First-principles data

Q: What does r2SCAN give for CuMnNiGeO6 (R3) (remark: not the ground state; doubtful)?
A: The mixing energy relative to CuNi$_2$GeO$_6$ and CuMn$_2$GeO$_6$ in the R3 structure is -62.04 meV/atom.